Calculated properties

compound	space group	case	functional	result
cubic Na3SbS3	No. 198	-	DFT (r2SCAN)	lattice vibrational free energy at 50 K 28 meV per atom; lattice vibrational free energy at 100 K 24 meV per atom; lattice vibrational free energy at 200 K 2 meV per atom; lattice vibrational free energy at 298 K -31 meV per atom; lattice vibrational free energy at 600 K -173 meV per atom; lattice vibrational free energy at 1000 K -422 meV per atom
monoclinic Mg2Rh3O8	No. 12	at 600 K	DFT (r2SCAN)	50% thermal conductivity accumulation frequency at 100 nm grain size 92 1/cm; 90% thermal conductivity accumulation frequency at 100 nm grain size 210 1/cm